Al2Cu3GaSe6 (C2), As incorporated on the Se sublattice (AsSe) (site 4 of 6), site fraction 1/12 / PET-OMAD-S (machine-learned potential) / ΔE_sub 1.11 eV
Si3Zr5 (P-31m), Al incorporated on the Si sublattice (AlSi), site fraction 1/18 / HSE06 / N(E) within ~0.4 eV of E_F 0.371 states/eV per atom